DFT results

According to rigid-ion Morse (force field), NiCaSi2O6 (space group C2/c) (-2% uniaxial strain along [001]) has a strain energy of 2.378 meV per atom and an applied uniaxial stress (σ > 0 for tension) of -3.386 GPa.
At the DFT (PBEsol) level, ideal β-cristobalite GeO2 (+1% biaxial strain in the (110) plane) (remark: doubtful) shows a strain energy of 2.161 meV per atom.
At the PET-OMAD-S (machine-learned potential) level, Sn5STe4 (space group I4/mmm) (-0.5% biaxial strain in the (001) plane) shows a strain energy of 0.620 meV per atom and an avg. in-plane stress (+ = tension) of -0.667 GPa.
According to PBE+D3(BJ), W3NbSe5Te3 (space group Cm) (+3% biaxial strain in the (100) plane) has a strain energy of 20.84 meV per atom and an avg. in-plane stress (+ = tension) of 5.070 GPa.
According to MACE-MPA-0 (machine-learned potential), ZrHfO4 (space group P21) (+3% biaxial strain in the (010) plane) has a strain energy of 23.75 meV per atom and an avg. in-plane stress (+ = tension) of 9.002 GPa.
At the DFT (PBE) level, Sr3Ru2O7 (space group I4/mmm) (+2% uniaxial strain along [100], other dimensions held) (remark: doubtful) shows a strain energy of 4.189 meV per atom.
According to MACE-MPA-0 (machine-learned potential), EuGe2-type CaSi2 (-2.25% biaxial strain in the (11-20) plane, other dimensions held) has a strain energy of 10.33 meV per atom and an avg. in-plane stress (+ = tension) of -3.677 GPa.
At the DFT (PBE) level, Al3PAs2 (space group Imm2) (+1% uniaxial strain along [100]) shows a strain energy of 0.752 meV per atom and an applied uniaxial stress (σ > 0 for tension) of 1.091 GPa.
At the DFT (LDA) level, cubic antiperovskite Na3OI (-1.2% biaxial strain in the (001) plane) shows a strain energy of 1.439 meV per atom and an avg. in-plane stress (+ = tension) of -1.017 GPa.
According to MACE-MPA-0 (machine-learned potential), γ-Si3N4 (space group Fd-3m) (+0.75% biaxial strain in the (001) plane) has a strain energy of 1.935 meV per atom and an avg. in-plane stress (+ = tension) of 4.805 GPa.
According to rigid-ion Morse (force field), Zn6MgO7 (space group R3m) (+2% biaxial strain in the (0001) plane) has a strain energy of 7.139 meV per atom and an avg. in-plane stress (+ = tension) of 4.791 GPa.
At the DFT (LDA) level, Si2GeSn (space group Pmm2) (+1% biaxial strain in the (001) plane) shows a strain energy of 1.726 meV per atom and an avg. in-plane stress (+ = tension) of 1.227 GPa.
At the DFT (r2SCAN) level, Ce2GaSb4As (space group I4mm) (-3.6% biaxial strain in the (001) plane, other dimensions held) shows a strain energy of 39.17 meV per atom and an avg. in-plane stress (+ = tension) of -7.426 GPa.
At the DFT (PBE) level, AlGaIn2N4 (space group Pc) (-1.6% biaxial strain in the (001) plane) shows a strain energy of 7.290 meV per atom and an avg. in-plane stress (+ = tension) of -5.547 GPa.
According to DFT (PBE), A15 V3As (space group Pm-3n) (+1% biaxial strain in the (110) plane) has a strain energy of 2.787 meV per atom and an avg. in-plane stress (+ = tension) of 3.454 GPa.
At the MACE-MPA-0 (machine-learned potential) level, CuCa2O2Cl2 (space group I4/mmm) (+1.2% shear strain between [110] and [001]) shows a strain energy of 0.175 meV per atom and a shearing stress of 0.275 GPa.
At the DFT (PBE) level, rhombohedral NbLiO3 (space group R3c) (+0.8% uniaxial strain along [11-20]) shows a strain energy of 0.313 meV per atom and an applied uniaxial stress (σ > 0 for tension) of 1.175 GPa.
According to GFN1-xTB (tight binding), Ni2AuCoSi4 (space group Pm) (-3% biaxial strain in the (001) plane, other dimensions held) (remark: doubtful: it relaxed to a cell whose proportions differ from the given one's by over 8%) has a strain energy of 21.02 meV per atom and an avg. in-plane stress (+ = tension) of -8.715 GPa.
At the PET-OMAD-S (machine-learned potential) level, MgCu4Sn (space group F-43m) (+1.5% uniaxial strain along [110]) shows a strain energy of 1.326 meV per atom and an applied uniaxial stress (σ > 0 for tension) of 1.964 GPa.
According to PET-MAD-S 1.6 (machine-learned potential), InCdHg4Sr2 (space group R-3m) (+0.8% uniaxial strain along [1-100]) has a strain energy of 0.140 meV per atom and an applied uniaxial stress (σ > 0 for tension) of 0.193 GPa.
According to PET-OMat-S (machine-learned potential), rutile-type CrO2 (-2.4% biaxial strain in the (110) plane) has a strain energy of 20.12 meV per atom and an avg. in-plane stress (+ = tension) of -14.29 GPa.
According to PET-MAD-S 1.6 (machine-learned potential), NbTaCN (space group P3m1) (+2.4% biaxial strain in the (0001) plane, other dimensions held) has a strain energy of 24.32 meV per atom and an avg. in-plane stress (+ = tension) of 14.27 GPa.
According to PET-MAD-S 1.6 (machine-learned potential), CdSiAs2 (space group R3m) (+1.2% biaxial strain in the (0001) plane) has a strain energy of 2.626 meV per atom and an avg. in-plane stress (+ = tension) of 1.344 GPa.
According to WC, Ga3InSb4 (space group P-43m) (-2.25% biaxial strain in the (111) plane) (remark: doubtful: it includes the strain energy of another functional's geometry) has a strain energy of -3.429 meV per atom.